When YTeBr (space group Pmmn) is calculated with r2SCAN+D4, the computed difference between the minimum direct gap and the fundamental band gap of the freestanding monolayer is 0.19 eV, the ionisation energy of a free-standing layer is 5.76 eV, the ΔE_vac across an isolated layer is 0.00 eV, the computed band gap shift of the free-standing single layer relative to the bulk is 0.10 eV and the net magnetic moment per unit area of a freestanding monolayer is 0 μB per nm².
When Al2MgTe4 (space group R-3m, No. 166) is calculated with r2SCAN+rVV10, the computed difference between the minimum direct gap and the fundamental band gap of the freestanding monolayer is 0.04 eV, the ionisation energy of a free-standing layer is 4.67 eV, the ΔE_vac across an isolated layer is 0.00 eV, the computed band gap shift of the free-standing single layer relative to the bulk is 0.14 eV and the net magnetic moment per unit area of a freestanding monolayer is 0 μB per nm².
When GdSBr (space group Pmmn, No. 59) is calculated with r2SCAN+rVV10, the computed difference between the minimum direct gap and the fundamental band gap of the freestanding monolayer is 0.18 eV, the ionisation energy of a free-standing layer is 7.10 eV, the ΔE_vac across an isolated layer is 0.00 eV, the computed band gap shift of the free-standing single layer relative to the bulk is 0.01 eV and the net magnetic moment per unit area of a freestanding monolayer is 0 μB per nm².